Simulation summary

r2SCAN gives CsBaVO4 [P212121] a shear elastic modulus of 23 GPa and a Young's modulus of 61 GPa.
r2SCAN+rVV10 predicts that B4O3N2 [Fmm2] has a formation enthalpy of -1.96 eV atom⁻¹.
r2SCAN+rVV10 gives the (101) surface of ThGe4S6 [P-1] a surface energy per unit area of 0.25 J/m^2.
HSE06 predicts that orthorhombic perovskite ZnGeO3 has a theoretical smallest direct gap of 3.97 eV and a theoretical E_gap with SO coupling of 3.97 eV.
r2SCAN gives Ag2HgGeSeS3 [Cm] a formation enthalpy of -0.28 eV atom⁻¹.
r2SCAN gives LuCoH3 [Cmcm] a mean atomic volume of 8.6 Å³/atom.
r2SCAN+rVV10, from the Fermi surface predicts that Sc4Se3S2 [C2/m] has a directionally averaged Drude plasma energy of 3.25 eV.
r2SCAN+U gives Ni4O3(O2) [R-3m] a net magnetic moment μ of 0.00 Bohr magnetons per atom.
r2SCAN+rVV10 gives Rb2Ge2O3 [I213] a formation enthalpy of -1.62 eV atom⁻¹.
r2SCAN predicts that RbTlZn3O4 [C2] has a theoretical bandgap of 2.77 eV.
a thermal average over PBEsol's bands (fitted to HSE06's) predicts that ZnIn2GeN4 [I-42m] (carriers: electrons) has an electron conductivity effective mass (HSE06) of 0.143 m_0.
r2SCAN predicts that a (010) slab of CaMg2Rh [Pnma] has a surface energy per unit area of 0.86 J/m^2.
r2SCAN gives a (10-10) slab of KAg3Au2 [P6/mmm] a workfunction of 2.70 eV.
r2SCAN+rVV10 predicts that PtSnS4 [R-3m] has a mean atomic volume of 21.3 Å³/atom.
r2SCAN+rVV10 gives HgAl2S2 [P-6m2] a formation enthalpy of -0.77 eV atom⁻¹.
r2SCAN gives Ni3PdSi4 [P21/m] a mean atomic volume of 12.7 Å³/atom.